Calculated properties

rev-vdW-DF2 gives CO* on Si-terminated tetragonal WSi2(112) with O* preadsorbed at 12.9 nm⁻² (surface cell area 1.24 nm²) (remark: the surface itself rearranges; may include a further rebuilding of the surface) a shortest adsorbate-to-substrate C–W bond distance of 1.99 Å, a shortest adsorbate-to-substrate C–Si bond distance of 2.28 Å and a C–O bond length in the adsorbate of 1.18 Å.